Simulation summary

Compound & Case & Method & Remark & Result \\
\hline
bare Ru(0001) & reaction Ru(tmm)(CO)3 → C7H5O3Ru* + H* (by C-H scission; Ru(tmm)(CO)3 = tricarbonyl(trimethylenemethane)ruthenium) at a full inhibitor layer of N,N-dimethylaniline (bound by PhNMe2 → C8H10N* + ½ H2; 1.9 per nm²), 1.57 nm² cell, gas at 10 Pa & transition-state theory on optB88-vdW//r2SCAN+rVV10 & not checked against measurements; assumes that the H is carried off; the inhibitors move aside, over an unknown barrier; with estimated vibrations & log10 of net reaction events per site per second at 150 °C, disregarding competing reactions -14.9; log10 of net reaction events per site per second at 250 °C, disregarding competing reactions -12.3; log10 of net reaction events per site per second at 350 °C, disregarding competing reactions -10.5 \\
a-InGaZnO$_{4}$ & Zn atom (bonded to 5 O; 2.78 Å from the defect) at interstitial H (charge -1; as a hydroxyl; nearest metals Ga at 2.3 Å, Ga at 2.5 Å, Zn at 2.8 Å, In at 2.9 Å and In at 3.0 Å) & DFT (r2SCAN) & such values missed their lab check; a learned potential made the glass; it may ionize in a larger cell; metals trap two of the electrons, and in HSE06 such forms are almost never as stable as charge +1; includes a lasting rearrangement of the glass & ⁶⁷Zn NQCC (C_Q) -28.0 MHz; EFG asymmetry parameter η 0.53 \\
BF3 adsorbed on Si(100)-(2×1), with one F on each dimer atom & coverage 0.85 per nm², intact & r2SCAN+rVV10 & - & total Bader charge summed over the adsorbate atoms, net of nuclear charge -0.03 e; E$_{vac}$(after adsorption) − E$_{vac}$(before adsorption) 0.00 eV \\
amorphous 1:3:2 indium-gallium-zinc oxide & Ga atom (bonded to 5 O; to 4 O without the defect; 3.29 Å from the defect) at an O vacancy (charge +2; the missing O was bonded to 1 In, 1 Ga and 1 Zn; nearest metals In at 2.4 Å, Zn at 2.4 Å, Ga at 3.2 Å, Ga at 3.3 Å and In at 3.4 Å) & DFT (r2SCAN) & not checked against measurements; a learned potential made the glass; includes a lasting rearrangement of the glass; without the cell's charged background, about 0.2 eV higher per unit of positive charge; with the core hole its sign may differ & initial-state gallium 1s core-electron binding energy minus its mean value in the film without defects 0.11 eV; Ga 1s binding energy shift in the initial-state approximation, relative to the same atom without the defect 0.03 eV \\